Computed values

According to harmonic transition-state theory on r2SCAN+rVV10//rev-vdW-DF2, Ti(NH)Br$_3$(ad) → Ti(HBr)NBr$_2$(ad) on TiN(100) (N/Ti-terminated) (remark: the same calculation in rev-vdW-DF2 missed its lab check on barriers; a bond is so stretched that an adsorbate may be little more than its pieces) has a 300 °C reverse rate constant, log10(k/s⁻¹) of 10.8.
At the harmonic transition-state theory on r2SCAN+rVV10//rev-vdW-DF2 level, the surface reaction CH$_3$N(C)CHCN(CH$_2$)CH$_3$(ads) + O(ads) → CH$_3$N(C)CHCN(CH)CH$_3$(ads) + OH(ads) on Co(0001) (remark: the same calculation in rev-vdW-DF2 missed its lab check on barriers) shows a log10 of the backward rate constant in site⁻¹ s⁻¹ at 300 °C and unit coverages of 5.0.
At the harmonic transition-state theory on RPBE//rev-vdW-DF2 level, the reaction Si(CH3)3(N(CH3)2)* → Si(CH3)3* + N(CH3)2* on W(110) (remark: only an estimate, as no saddle converged) shows a log10 of the backward rate constant in site⁻¹ s⁻¹ at 300 °C and unit coverages of -4.8 and a log10 γ at 300 °C, γ = reaction probability per gas-surface collision of -19.0.
At the harmonic transition-state theory on RPBE//rev-vdW-DF2 level, BCl$_3$(ads) → BCl$_2$(ads) + Cl(ads) on the Cu(111) surface shows a log10 of the backward rate constant in site⁻¹ s⁻¹ at 300 °C and unit coverages of 7.9 and a log10 γ at 300 °C, γ = reaction probability per gas-surface collision of -11.5.